Computed values

- monoclinic CsAg2AuTe2 (C2/m): r2SCAN+rVV10 theoretical bandgap energy 0.6 eV
- monoclinic Ag2Au3Ga2 (C2/m): r²SCAN plasma frequency ω_p 5.78 eV, root mean square (RMS) electron velocity on the Fermi surface 9.39 ×10⁵ m/s, product of resistivity and mean free path 14.5 ×10⁻¹⁶ Ω m², minimum plasma energy ħω_p 5.20 eV, maximum plasma frequency 6.48 eV, resistivity scaling figure of merit ρλ for the best axis 12.1 ×10⁻¹⁶ Ω m²
- monoclinic Li4MnFe3O8 (C2/m): r2SCAN+U convex hull distance ΔE_hull 33 meV/atom, density 4.29 g/cm3
- monoclinic MnH2Cl6 (C2/c): r2SCAN+U+rVV10 m_h* (11° from a) 2.0 m₀, b-axis hole effective mass 3.5 m₀, effective mass of holes at 11° to the ab-plane normal 8.6 m₀
- monoclinic La3IrC4 (C2/m): r²SCAN La 5d contribution to N(E_F) in states per eV per La atom 0.32, La 4f contribution to N(E_F) in states per eV per La atom 0.047, Ir 5d contribution to N(E_F) in states per eV per Ir atom 0.084, C 2p contribution to N(E_F) in states per eV per C atom 0.065
- HfNi2Zn3 (P6/mmm): r²SCAN theoretical bandgap energy 0.0 eV
- orthorhombic EuDy2S4 (Pnma), 151Eu Mössbauer effect: r²SCAN isomer shift (IS) at the Eu site relative to EuF3 -12.6 mm/s, Eu quadrupole interaction eQV_zz -2.67 mm/s, main component V_zz of the EFG tensor at Eu -2.12 ×10²¹ V/m², europium electric field gradient (EFG) asymmetry parameter 0.40
- rhombohedral CoNi (R-3m): r²SCAN unscreened free-carrier plasma energy ħω_p 7.06 eV, lowest unscreened intraband plasma energy over electric-field directions 6.58 eV, lowest plasmon energy ħω_pl 11.82 eV, Q_LSP (−ε′/ε″) at 633 nm 0.55, fraction of incident sunlight absorbed by an opaque specimen 27 %, daylight transmittance of a 10 nm film 19 %
- tetragonal K2SrNp2O7 (I4/mmm): r2SCAN+U magnetization M 0.0 μB/atom
- Sc5CoZn4 (P4/mmm): r²SCAN Re(ε) at 633 nm 2.8, imaginary part of the dielectric function at 633 nm 15
- monoclinic Ti2Pd3Au4 (C2/m): r²SCAN elastic stiffness C11 249 GPa, elastic stiffness C12 151 GPa, elastic stiffness C13 121 GPa, elastic stiffness C22 229 GPa, elastic stiffness C23 169 GPa, elastic stiffness C33 240 GPa
- tetragonal NaLiAl2Te4 (I-4): r2SCAN+SOC valence-band Δ_SO 0.79 eV, SOC-induced valence-band spin splitting 7 meV, spin-splitting coefficient α_VB 0.19 eV Å, conduction-band spin splitting 0.00 meV